Calculated properties

According to HSE, Ta on C's site in 3C-SiC (F-43m) (charge +1, Ta relaxed off the site) (remark: from a small supercell, whose images affect the defect strongly) has a Ta–Si distance for the 3 nearest Si atoms among the neighbors of Ta and of its initial site of 2.29 Å, a longitudinal force constant between Ta and each of the 3 nearest Si atoms neighboring it or its starting site of 19.7 eV/Å², a Ta–C distance for the 3 nearest C atoms among the neighbors of Ta and of its initial site of 2.36 Å, a longitudinal force constant between Ta and each of the 3 nearest C atoms neighboring it or its starting site of 5.5 eV/Å², a tantalum–silicon separation for the 4th closest Si in the combined coordination environment of Ta and its unrelaxed site of 2.68 Å and a Ta–Si bond-stretching force constant (4th closest Si atom among the neighbours of Ta and of its original site) of 5.3 eV/Å².